First-principles data

* encounter complex in the gas-phase protolytic reaction of Ta(OH)2I3 with H2O yielding Ta(OH)3I2 and HI, total electron spin 0: ωB97X-D3(BJ) Ta-I distance (bond that the reaction breaks) 2.72 Å, Ta-I Mayer bond order (bond that the reaction breaks) 1.00, H-O distance (bond that the reaction breaks) 0.97 Å, H-O Mayer bond order (bond that the reaction breaks) 0.94, Ta-O distance (bond that the reaction forms) 2.32 Å, Ta-O Mayer bond order (bond that the reaction forms) 0.37